Simulation summary

DFT (r2SCAN) gives tetragonal Yb2Ru3Ga10 (P4/mbm, tetragonal) a crystal density of 9.05 g/cm³.
DFT (r2SCAN) gives orthorhombic lithium caesium sulphate (CsLiSO4) (Pnma, orthorhombic) a crystal density of 3.47 g/cm³.
DFT (r2SCAN) predicts that orthorhombic La4InC (Cmcm, orthorhombic) (remark: elastically unstable) has a crystal density of 6.14 g/cm³.
DFT (r2SCAN) gives orthorhombic BiMg2VO6 (Cmcm, orthorhombic) a crystal density of 5.07 g/cm³. As measured, BiMg2VO6 (Cmcm) has a density of 5.093 g/cm³ (single crystal, calculated from X-ray cell, single-crystal X-ray diffraction).
DFT (r2SCAN) gives orthorhombic Na2Ba4W2O11 (Amm2, orthorhombic) a crystal density of 6.35 g/cm³.
DFT (r2SCAN) predicts that hexagonal Dy5Si3B (P63/mcm, hexagonal) has a crystal density of 7.54 g/cm³.
DFT (r2SCAN) predicts that monoclinic Cu2Au2In (C2/m, monoclinic) has a crystal density of 13.3 g/cm³.
DFT (r2SCAN) gives monoclinic barium iridium trioxide (BaIrO3) (C2/c, monoclinic) a crystal density of 9.15 g/cm³. Experiment gives it a density of 9.17 g/cm³ (6H, crystallographic density).
DFT (r2SCAN) predicts that monoclinic Ba6Pd2O (C2/c, monoclinic) has a crystal density of 4.32 g/cm³.
r²SCAN+rVV10 gives C6ON2S4F (Cmc21) (remark: elastically unstable) a crystal density of 2.28 g/cm³.
DFT (r2SCAN) gives Sr2GeF8 (C2/m) (remark: elastically unstable) a crystal density of 4.09 g/cm³.
DFT (r2SCAN) predicts that Sr2Pt3AgSn4 (P-4m2) has a crystal density of 9.46 g/cm³.
DFT (r2SCAN) gives tetragonal TbNi2Sb2 (P4/nmm, tetragonal) a crystal density of 9.01 g/cm³.
DFT (r2SCAN) predicts that hexagonal barium silicide (BaSi2) (P6/mmm, hexagonal) has a crystal density of 4.25 g/cm³. When BaSi2 (orthorhombic BaSi2 type, Pnma) is measured, the density is 3.54 g/cm³.
r²SCAN+rVV10 predicts that orthorhombic C2H5ClZn (Pbca, orthorhombic) has a crystal density of 2.24 g/cm³.
r²SCAN+rVV10 gives monoclinic C10H14CuIS2 (C2/m, monoclinic) a crystal density of 2.05 g/cm³.
DFT (r2SCAN) predicts that monoclinic CaMgTaN3 (P21/m, monoclinic) has a crystal density of 6.70 g/cm³.
DFT (r2SCAN) predicts that rhombohedral Mo3S3I (R-3, rhombohedral) has a crystal density of 5.80 g/cm³.
DFT (r2SCAN) gives LaNiRhGaSb (P4/nmm) a crystal density of 8.30 g/cm³.
DFT (r2SCAN) gives tetragonal ZnGa2Bi2 (P4/mbm, tetragonal) a crystal density of 8.41 g/cm³.
DFT (r2SCAN) predicts that ZnPdRh2O6 (Cmmm) has a crystal density of 7.17 g/cm³.
r²SCAN+U predicts that hexagonal Ba3Mn2ScO9 (P63/mmc, hexagonal) has a crystal density of 5.92 g/cm³.
r²SCAN+U gives MnWO4 (P2/c) a crystal density of 7.23 g/cm³. Experimentally, MnWO4 (P2/c) has a density of 7.12 g/cm³ (huebnerite, specific gravity).
r²SCAN+rVV10 predicts that monoclinic C12H8N4S4Zn (C2/c, monoclinic) has a crystal density of 1.69 g/cm³.
DFT (r2SCAN) predicts that orthorhombic CaBiAlO4 (Cmcm, orthorhombic) has a crystal density of 5.69 g/cm³.
DFT (r2SCAN) predicts that orthorhombic AgBiSF2 (Cmcm, orthorhombic) (remark: elastically unstable) has a crystal density of 6.52 g/cm³.
DFT (r2SCAN) predicts that orthorhombic LiNb2O4 (Pnnm, orthorhombic) has a crystal density of 5.44 g/cm³.
DFT (r2SCAN) gives BaMgAu (P-62m) a crystal density of 6.71 g/cm³.
r²SCAN+U predicts that monoclinic YbCu2Mo3O12 (P21/m, monoclinic) has a crystal density of 5.34 g/cm³.
DFT (r2SCAN) gives PdInGa5 (P4/mmm) (remark: elastically unstable) a crystal density of 7.09 g/cm³.
DFT (r2SCAN) gives tetragonal Zr5PtGa2 (I4/mcm, tetragonal) a crystal density of 8.17 g/cm³.
DFT (r2SCAN) predicts that orthorhombic La4Cu3Si (Pmm2, orthorhombic) has a crystal density of 6.31 g/cm³.